First-principles data

Crystal  Case  Method  Remark  Common logarithm of the fraction of sites occupied by the intact molecule at equilibrium at 400 °C, disregarding reactions
amorphous SiO2 with 4.1 OH per nm²  MoO2Cl2 adsorbed on a full inhibitor layer of butylphosphonic acid (bound by BuPO3H2 + OH* → PC4H10O3* + H2O; 3.4 per nm²), less one molecule per cell,, 1.45 nm² cell, gas at 10 Pa  transition-state theory on ωB97M-V//r2SCAN+rVV10  not checked against measurements; one patch of a glass that a learned potential made; the slab has a lower form; with estimated vibrations  -4.8